First-principles data

PET-OMat-S (machine-learned potential) gives TiTaCoAl (space group #47) a formation energy of -0.2 eV per atom.

MACE-MPA-0+D3(BJ) (machine-learned potential) predicts that ordered Ge₀.₅Sn₀.₅O₂ (space group #149) has a formation energy of -1.6 eV per atom.